First-principles data

## YAG (Y3Al5O12) (Ia-3d), Na on Y's site
HSE06 results
remark: this charge state isn't settled
distance from the Na atom to its nearest neighbour, O (charge -2): 2.39 Å
displacement of the Na atom from the lattice site (charge -2): 0.00 Å

## cleavage of the Si–N bond of the silicon nitride cluster model SiF3-NHSiH3 by HCl in aqueous solution, associative route in 1 M pre-associated etchant with 3 extra explicit solvent waters
ωB97M-V/SMD//B3LYP-D4 results
remark: this method missed its lab check; the change with temperature is unreliable; ωB97M-V's Si-N barriers are far below those from measured etch rates
Gibbs energy barrier at 80 °C (largest rise from the reactants or any minimum reached first, even off the path): 61.6 kJ/mol
log10 of the Eyring rate per bond in s⁻¹ (80 °C, 1 mol/L of preassociated etchant): 3.8

## hydrogenated amorphous silicon carbon nitride (SiCN:H) with 39 at.% H (model composition Si36N22C28H54), one N2 molecule, at the diffusion bottleneck of one model cell, within a ring of 12 silicon, 5 carbon and 7 nitrogen atoms, centred 1.42 Å from the nearest atom of the undistorted glass, with a closest contact of 2.06 Å between N and H
r2SCAN+rVV10 results
remark: the glass is a bond-switching model
length of the hop over the barrier: 7.5 Å
largest net move of an atom of the glass in the hop over the barrier: 0.2 Å
barrier of that single hop from its shallower side (at coarser settings): 1.57 eV
barrier of that single hop from its deeper side (at coarser settings): 1.75 eV

## single gas-phase pair of neutral Hf and Bi atoms, lowest-energy state found, with respect to the isolated atoms
scalar-relativistic r2SCAN results
remark: not checked against measurements
interaction energy (1 Å apart): 347.0 eV
interaction energy (1.1 Å apart): 224.2 eV

## reaction Ru(cyclo[C(CHCH3)CHCHCHCH])(EtCp)* → Ru(EtCp)* + cyclo[C(CHCH3)CHCHCHCH]* on Al-terminated RuAl(100)
harmonic transition-state theory on RPBE//rev-vdW-DF2 results
remark: a bond is so stretched that an adsorbate may be little more than its pieces
log10 of the forward rate constant in s⁻¹ (200 °C): 12.4
log10 of the forward rate constant in s⁻¹ (300 °C): 12.4
log10 of the forward rate constant in s⁻¹ (400 °C): 12.5

## decomposition of surface-bound CH3N to surface-bound CH3 and nitrogen adatom on Mo(111)
harmonic transition-state theory on r2SCAN+rVV10//rev-vdW-DF2 results
remark: the same calculation in rev-vdW-DF2 missed its lab check on barriers
log10 of the forward rate constant in s⁻¹ (200 °C): 1.5
log10 of the forward rate constant in s⁻¹ (300 °C): 3.5
log10 of the forward rate constant in s⁻¹ (400 °C): 4.9
log10 of the backward rate constant in s⁻¹ (300 °C, per site at unit coverages): -3.8

## acetic acid adsorbed on a free sheet of graphene, coverage 0.77 per nm², intact
rev-vdW-DF2//r2SCAN+rVV10 results
adsorption energy (negative if bound): -0.30 eV

## single Cu adatom on the Cu_0.75Mn_0.25 surface alloy on Cu(100) (alloyed in the top layer only)
r2SCAN+rVV10 results
remark: this method missed its lab check on metal adatoms; the added element's arrangement is assumed
adsorption energy from the free atom (negative if bound): -3.400 eV